DFT results

When hcp Hf (10-15)[1-210] symmetric tilt boundary is calculated with DFT (r2SCAN), the nearest-neighbor Hf-Hf distance (shortest) is 2.83 Å.
When the (112)-oriented twin boundary within monoclinic HfO$_{2}$ is calculated with DFT (r2SCAN) (remark: a lower structure may exist), the nearest-neighbor Hf-Hf distance is 3.07 Å, the min. Hf–O distance, d$_{min}$ is 1.88 Å and the nearest-neighbor O-O distance is 2.48 Å.
When the Σ5 (210)[001] symmetric tilt grain boundary in rock-salt HfN is calculated with DFT (r2SCAN), the nearest-neighbor Hf-Hf distance (shortest) is 2.87 Å, the shortest hafnium-nitrogen distance is 2.15 Å and the nearest-neighbor N-N distance (shortest) is 2.82 Å.